First-principles data

Compound	System	Functional	Remark	Shortest Cl–Zn bond length to the surface [Å]	Maximum Cl–Zn bond distance to the substrate [Å]	Vertical offset Δz from the highest non-H atom of the pre-adsorption surface [Å]
hydroxylated w-ZnO(0001) with a bridging OH coverage of 5.6 nm⁻²	Cl atom (bonded to 2 Zn of the surface; one of 2 alike) of reacted BCl3 (split into BCl (on O) and 2 × Cl (on Zn)), adsorbate coverage of 0.92 per nm²	r2SCAN+rVV10	the slab has an unscreened polarization field; other products may be lower	2.36	2.61	0.6